gas-phase DI channel e⁻ + NbS₂ → 2e⁻ + NbS⁺ + S | PBE0-D3(BJ)//ωB97X-D3(BJ) (remark: not checked against measurements) | thermochemical threshold energy at 0 K: 12.24 eV
formation of the Sn(NH₂)₂⁺/Cl⁻ ion pair in electron collisions with free SnCl(NH₂)₂ molecules | B2GP-PLYP-D3(BJ)//ωB97X-D3(BJ) (remark: not checked against measurements) | thermochemical threshold energy at 0 K: 6.92 eV
gas-phase dissociative electron attachment e⁻ + NbO(OMe)2 → NbO(OMe) + OCH3⁻ | ωB97M-V//ωB97X-D3(BJ) (remark: not checked against measurements) | thermochemical threshold energy at 0 K: 3.38 eV
gas-phase dissociative ionization e⁻ + Se(OMe)2 → Se(OMe) + OCH3⁺ (rearranged) + 2 e⁻ | CCSD(T)//ωB97X-D3(BJ) (remark: not checked against measurements) | thermochemical threshold energy at 0 K: 9.65 eV
the gas-phase dissociative ionization e⁻ + NHiPr → NiPr⁺ (rearranged) + H + 2 e⁻, parent molecule: isopropylaminyl radical | PBE0-D3(BJ)//ωB97X-D3(BJ) (remark: not checked against measurements) | thermochemical threshold energy at 0 K: 9.90 eV
the gas-phase dissociative electron attachment e⁻ + toluene → Ph⁻ + CH3 | CCSD(T)//ωB97X-D3(BJ) (remark: not checked against measurements) | thermochemical threshold energy at 0 K: 3.26 eV
the gas-phase ion-pair formation e⁻ + Rh(SiH3)(CO)4 → Rh(SiH3)(CO)3⁻ + CO⁺ + e⁻ | r²SCAN-D4//ωB97X-D3(BJ) (remark: not checked against measurements) | thermochemical threshold energy at 0 K: 12.92 eV
gas-phase DI channel e⁻ + SiCl₃(NH₃) → 2e⁻ + SiCl₂(NH₃)⁺ + Cl | PBE0-D3(BJ)//ωB97X-D3(BJ) (remark: not checked against measurements) | thermochemical threshold energy at 0 K: 10.05 eV